Simulation summary

Ca5SnTe6 (C2/m) by r2SCAN meta-GGA => r2SCAN gap without the coupling 1.95 eV
SrLaPS (R3m) by r2SCAN meta-GGA => r2SCAN gap without the coupling 1.21 eV
NaPtPS4 (I4/mcm, No. 140) by r2SCAN meta-GGA => r2SCAN gap without the coupling 1.73 eV
Cs2PbZn2S4 (C2/m, No. 12) by r2SCAN meta-GGA => r2SCAN gap without the coupling 1.88 eV